First-principles data

With DFT (r2SCAN), we obtain for Si5C3Ge2 (space group I-4m2) ((001) biaxial strain, ε = -1.6%) a density of states within about 0.2 eV of the Fermi level of 0.158 states/eV per atom and a mean in-plane stress, positive in tension of -2.672 GPa.
When Y6WO12 (R-3) is measured, the formation enthalpy is -6694 kJ/mol. With vdW-DF2, we obtain for Y6WO12 (space group R-3) a formation energy of -3.78 eV per atom.
Calculations on NbCr2 (space group Fd-3m) (constrained to the VCr2 lattice) with DFT (r2SCAN) yield a lowest optical phonon at the zone centre (negative if imaginary) of 230.5 cm⁻¹.
Calculations on AgCuPbSiTe4 (space group I-4) with r2SCAN+rVV10 yield a hole mass (harmonic mean over directions) of 0.350 m_e.
Calculations on TlHF2 (space group R-3m) (-0.5% uniaxial strain along [0001]) with DFT-PBEsol yield a volume of 19.2 Å³ per atom.
Calculations on V4SiC2S (space group P-6m2) with rSCAN yield a density of states within about 0.2 eV of the Fermi level of 0.590 states/eV per atom.
Calculations on Pd2AuZn3 (space group P4/mmm) ((001) biaxial strain, ε = +1%) with DFT (r2SCAN) yield a computed band gap of 0.00 eV.
With DFT (LDA), we obtain for TiOsIn2 (space group F-43m) a computed band gap of 0.00 eV.